Simulation summary

Q: What does r²SCAN give for the barium manganese phosphide BaMn₂P₂ (I4/mmm, tetragonal)?
A: The incompressibility is 55 GPa.

Q: What does r²SCAN+rVV10 give for the barium silver antimonide BaAgSb (P6₃/mmc, hexagonal)?
A: The incompressibility is 46 GPa.

Q: What does r²SCAN give for Ni2MnGa (C2/m)?
A: The incompressibility is 168 GPa.
Experimentally, Ni2MnGa (L2_1, Fm-3m) has a bulk modulus of 146 GPa.

Task: estimate the r²SCAN result for the yttrium aluminum silicide YAlSi (Cmcm, orthorhombic).
Answer: incompressibility 94 GPa

Q: What does r²SCAN give for BaSrSnGe (Amm2)?
A: The incompressibility is 34 GPa.

Task: estimate the r²SCAN result for the platinum silicide Pt₂Si₃ (Pnma, orthorhombic).
Answer: incompressibility 165 GPa

Q: What does r²SCAN give for ScZrGa intermetallic (Fmmm, orthorhombic)?
A: The incompressibility is 89 GPa.

Task: estimate the r²SCAN result for LaAgZn₁₁ intermetallic (C2/m, monoclinic).
Answer: incompressibility 89 GPa